First-principles data

crystal & method & remark & energy of substitutional Ga above the most favourable Ga configuration there [eV] & energy of the Ga_Ru–v_Ru pair above the most favourable Ga configuration there [eV] \\
\hline
diffusion of gallium in bulk ruthenium & PBEsol & the same calculation in r2SCAN missed its lab check & 0.00 & 2.70 \\